Calculated properties

Compound  Symmetry  Case  measured  Functional  Remark  Result
ScAlGe  P4/nmm  (100) surface, 3.9 Å film  -  DFT-PBEsol  -  work function 4.01 eV
CaCl₂O₂Pb₂  -  neutral chlorine monovacancy (VCl) in a sheet, calculated in a cell of 35 atoms  -  HISS  doubtful  electron affinity 2.98 eV
monoclinic AlIn₃Sc₂Te₈  C2/m  -  -  PET-MAD-S 1.6 (machine-learned potential)  -  bulk modulus 42 GPa
trigonal Pt₃S₂Se₂Te₂  P3m1  arsenic substitutional on sulfur (AsS) (site 2 of 2), 1 out of 8  -  r2SCAN+SOC  -  density of states within about 0.4 eV of the Fermi level 0.258 states/eV per atom
NbW3Mo8  Cmmm  -  -  DFT (LDA)  -  formation energy -0.03 eV/atom
tetragonal CrMo₂W  P4mm  -  -  hybrid DFT (HSE06)  -  density of states within about 0.2 eV of the Fermi level 0.324 states/eV per atom; mean Fermi velocity 4.589 10⁵ m/s
orthorhombic Co₆Fe₅Si(001) surface  Immm  11.8 Å slab  -  hybrid DFT (HSE06)  -  net magnetic moment 2.17 μB/atom
monoclinic Ca₂S₆Y₃  C2/m  chlorine substitutional on sulfur (ClS) (site 2 of 2), 1 out of 18  -  DFT (r2SCAN)  -  lattice constant a 6.822 Å; lattice constant b 11.80 Å; lattice constant c 6.919 Å; mean distance from the doped site to its 5 nearest neighbours 2.900 Å; change in volume per atom -0.206 %
tetragonal AlFe₃V₂  P4/mmm  -  -  DFT-PBEsol  -  formation energy -0.35 eV/atom
tetragonal AlIn₂Sc₃  P4/mmm  -  -  hybrid DFT (HSE06)  -  density of states within about 0.4 eV of the Fermi level 0.586 states/eV per atom
orthorhombic NiO₄Zn₂  Imma  neutral oxygen monovacancy (VO) (next to 2 Ni and 2 Zn), calculated in a cell of 28 atoms  -  HSE12  -  net spin moment of the cell 2 μB; largest spin moment on one atom 0.843 μB
tetragonal Ag₅Pt(110) surface  P4/mmm  6.0 Å slab  -  rev-vdW-DF2  doubtful  density of states within about 0.2 eV of the Fermi level 0.428 states/eV per atom
LiGaO2  I-42d  neutral O vacancy, 32-atom cell, from the pure elements  -  DFT (r2SCAN)  -  formation energy 4.54 eV
tetragonal ordered Sn₀.₁Ge₀.₃Si₀.₆  I4̄m2  boron substitutional on silicon (BSi) (next to 2 Ge and 2 Si), 1 out of 30  -  DFT (LDA)  doubtful: it includes the strain energy of another functional's geometry  substitution energy 0.75 eV
monoclinic AsCs₂Tl(010) surface  P2₁/m  9.9 Å slab  -  SCAN  -  ionization energy 2.38 eV
MgRuAs  P-62m  (10-10) surface, 11.6 Å film  -  rMS-RPBEl  -  work function 4.06 eV
Ga4Al2P4SbAs  Cmmm  -  -  DFT-PBEsol  -  volume 17.9 Å³/atom
tetragonal AgCu₄(110) surface  I4/mmm  5.6 Å slab  -  DFT (r2SCAN)  -  work function 4.54 eV
Ba3Mn2WO9  P-3m1  -  -  SCAN0  -  largest spin moment on one atom 4.040 μB
tetragonal BaSr₂Zn(110) surface  P4mm  5.7 Å slab  -  DFT (r2SCAN)  -  density of states within about 0.2 eV of the Fermi level 1.094 states/eV per atom
Ni5Si2  Cccm  neutral Si vacancy, 28-atom cell  -  DFT (LDA)  -  density of states within about 0.4 eV of the Fermi level 0.739 states/eV per atom
orthorhombic Al₄AsGaP₄(100) surface  Imm2  5.8 Å slab  -  hybrid DFT (HSE06)  -  electron affinity 4.90 eV
tetragonal CSn₂Y₄(100) surface  I4/mmm  4.7 Å slab  -  HISS  -  calculated smallest direct gap 0.812 eV
NiAg3In6  P3m1  -  -  TM  -  density of states within about 0.4 eV of the Fermi level 0.363 states/eV per atom
Ti6AuAs2  P31m  neutral C interstitial, 27-atom cell, from the pure elements  -  hybrid DFT (HSE06)  doubtful: it includes the strain energy of another functional's geometry  formation energy 0.71 eV
tetragonal PtRh(110) surface  I4₁/amd  8.2 Å slab  -  r2SCAN+SOC  -  density of states within about 0.2 eV of the Fermi level 1.767 states/eV per atom
B1 MgTe  -  -  MgTe (phase not stated): band gap = 3.5 eV (approximate)  HSE12  -  calculated band gap 1.31 eV
trigonal Hg₂MgTe₃  P3m1  neutral magnesium monovacancy (VMg) (site 1 of 2), calculated in a cell of 48 atoms  -  r2SCAN+D3(BJ)  doubtful  net spin moment of the cell 0.443 μB; largest spin moment on one atom 0.059 μB
rhombohedral Al₄As₃Ga₃P₄  R3m  neutral arsenic-on-gallium antisite (AsGa) (site 1 of 3), calculated in a cell of 42 atoms  -  B3LYP  -  calculated widest gap near the Fermi level 1.254 eV; calculated gap between filled and empty levels 1.254 eV
tetragonal BiLa₂Rh₂  P4/mbm  -  -  hybrid DFT (HSE06)  -  calculated band gap 0.00 eV
orthorhombic BaIrP(001) surface  Cmce  15.4 Å slab  -  hybrid DFT (HSE06)  -  density of states within about 0.2 eV of the Fermi level 0.489 states/eV per atom
TaPd2  -  (001) film, about 12 Å thick  -  TM  doubtful  density of states within about 0.2 eV of the Fermi level 0.750 states/eV per atom